DFT results

Within HSE06, Au on a lattice site paired with a H interstitial defect in diamond cubic Si (charge 0, spin 1, about Cs symmetry, nucleus: Si with 3 Si at 2.33 to 2.35 Å and 1 Au at 2.48 Å, 2.48 Å from the atom with the most spin, mean of 2 alike) (remark: the ground state is unsure; the isotropic part lacks core polarization) is found to have an eigenvalue of A(²⁹Si) closest to zero of -44.3 MHz, a ²⁹Si hyperfine parameter A_2 (principal values ordered by magnitude) of -45.2 MHz and a ²⁹Si principal hyperfine coupling constant of largest magnitude of -96.3 MHz.